First-principles data

The band of the antisymmetric deformation of CH3 bonded to N (4 modes per cell) at the reacting site after the step O-HfCl3* + Me2NNH2 → O-HfCl2(NHNMe2)* + HCl (earlier: HfCl4 binds at O-H and loses Cl as HCl) on OH-terminated α-cristobalite SiO<sub>2</sub>(101) with 4.9 single Si-OH groups per nm² (in-plane cell area of 1.6 nm²) was studied in PBEsol (remark: such values missed their lab check in r2SCAN+rVV10; the product may have lower forms), where its harmonic wavenumber (intensity-weighted mean) equals 1420 cm-1.

Within r²SCAN+rVV10, the band of the scissor of BH2 bonded to two Ge (one mode per cell) at the reacting site after the step BH3(g) → BH2* + H* (at the two atoms of one dimer (bare Ge and bare Ge)) on clean (2 × 1) Ge(001) surface (in-plane cell area of 2.6 nm²) (remark: other bonds also changed, which the equation doesn't show; the product may have lower forms) is found to have a harmonic wavenumber of 1070 cm-1 and a harmonic wavenumber with D in place of H of 803 cm-1.

Within r²SCAN+rVV10, a loss peak (mostly the Si-H stretch of SiH bonded to three Si) in the infrared difference spectrum (after less before, reacting groups only, field normal to the surface, 20 cm-1 line width) of the step SiH2Cl2(g) → SiH2Cl* + Cl* (at two neighbouring top atoms (bare Si and bare Si)) on otherwise H-terminated Si(111) (in-plane cell area of 1.2 nm²) (remark: the product may have lower forms) is found to have a harmonic wavenumber of 2147 cm-1.

Within r²SCAN+rVV10, the band of the C-C stretch of CH bonded to two C and Ru (the 3rd highest in wavenumber of 5 such; one mode per cell) at the reacting site after the step RuCp2 → Ru(C5H5)* + C5H5* on bare ruthenium (0001) substrate (in-plane cell area of 1.0 nm²) (remark: such values missed their lab check in r2SCAN+rVV10; the product may have lower forms) is found to have a harmonic wavenumber of 1127 cm-1 and a harmonic wavenumber with D in place of H of 1070 cm-1.

Within r²SCAN, the (B<sub>Ga</sub> + Te<sub>As</sub>) complex in zinc-blende gallium arsenide (charge +1, C3v symmetry, local vibrational mode: the 2nd highest of 2) is found to have a harmonic wavenumber of 425 cm-1, a harmonic wavenumber (64-site cell, one k-point) of 431 cm-1 and a harmonic wavenumber (¹⁰B in place of ¹¹B at the defect's B) of 444 cm-1.

Within PBEsol, the band of the in-plane vibration of H bonded to three Mo (mixed with the up-and-down vibration of H bonded to three Mo; the 3rd highest in wavenumber of 3 such; one mode per cell) at the reacting site after the step SiH2* → SiH* + H* (earlier: SiH4 dissociates at its bond to H, then the fragment gives H to the face) on bare Mo(110) (1.1 nm² cell) (remark: such values missed their lab check in r2SCAN+rVV10; the product may have lower forms) is found to have a harmonic wavenumber of 806 cm-1.

Within RPBE at r²SCAN's lattice, Mg<sub>Si</sub> in 4H-silicon carbide (4H polytype, charge +1, C3v symmetry, local vibrational mode: the 3rd highest of 3, mostly of atoms other than the defect's Mg, in a phonon gap) (remark: its lab check passed, but had no case like this) is found to have a harmonic wavenumber of 639 cm-1.

Within PBEsol, the band of the symmetric N-C stretch of CH3 bonded to N (the higher in wavenumber of 2 such; 3 modes per cell) at the reacting site after the step Hf(NMe2)4 → Hf(NMe2)3* + NMe2* on bare AlN(10-10) surface with no adsorbates (in-plane cell area of 0.9 nm²) (remark: the product may have lower forms) is found to have a harmonic wavenumber (intensity-weighted mean) of 947 cm-1.

The band of the O-C stretch of CH3 bonded to O (2 modes per cell) at the reacting site after the step N-H* + Si(nPr)(OMe)3 → N-Si(nPr)(OMe)2* + MeOH on β-Si<sub>3</sub>N<sub>4</sub>(0001) (NH<sub>2</sub>: 6.0 nm⁻², NH: 6.0 nm⁻²) (in-plane cell area of 1.5 nm²) was studied in rev-vdW-DF2 (remark: such values missed their lab check in r2SCAN+rVV10; the product may have lower forms), where its harmonic wavenumber (intensity-weighted mean) equals 1065 cm-1.

The band of the symmetric Zn-O stretch of O bonded to Al and two Zn (mixed with the Zn-O stretch of OH bonded to two Zn; In-O stretch of OH bonded to Al and In; one mode per cell) at the reacting site after the step O-AlCl2* + H2O → O-AlCl(OH)* + HCl (earlier: AlCl3 monomer binds at O-H and loses Cl as HCl) on InGaZnO<sub>4</sub> (amorphous, surface OH: 6.9 nm⁻²) (in-plane cell area of 1.2 nm²) was studied in PBEsol (remark: such values missed their lab check in r2SCAN+rVV10; one small patch, and a learned potential made the glass; the product may have lower forms; less sure, as it couples to atoms that were held), where its harmonic wavenumber equals 434 cm-1.

Within r²SCAN+rVV10, a gain peak (mostly the umbrella of CH3 bonded to N) in the infrared difference spectrum (after less before, reacting groups only, field normal to the surface, 20 cm-1 line width) of the step Hf(NMe2)4 → Hf(NMe2)3* + NMe2* on bare iridium (111) substrate (in-plane cell area of 1.0 nm²) (remark: such values missed their lab check in r2SCAN+rVV10; the product may have lower forms) is found to have a harmonic wavenumber of 1447 cm-1.

Within r²SCAN, the (Na<sub>Cd</sub> + H<sub>i</sub>) complex in zinc-blende cadmium telluride (charge 0, C3v symmetry, local vibrational mode: the highest of 4, mainly a stretch of Te-H) is found to have a harmonic wavenumber of 2083 cm-1, a harmonic wavenumber (64-site cell, one k-point) of 2088 cm-1 and a harmonic wavenumber (D in place of the defect's H) of 1479 cm-1.